Computed values

La₂Mn₂GaGe₃ in I4̄m2, #119, transition: Curie by PBE linear response -> paramagnetic Curie temperature θ_p from linear-response theory 1035 K
Lu₂Fe₃Si in P6₃/mmc, #194, transition: Néel by PBE linear response -> paramagnetic Curie temperature θ_p from linear-response theory 678 K, magnon bandwidth from linear-response theory 453 meV, spin-wave speed c from linear-response exchange parameters 34.4 km s⁻¹
HgReCl₆ in P312, #149, transition: Néel by r²SCAN linear response -> paramagnetic Curie temperature θ_p from linear-response theory -231 K
BiAlIrO₆ in P312, #149, transition: Néel by r²SCAN linear response -> paramagnetic Curie temperature θ_p from linear-response theory -519 K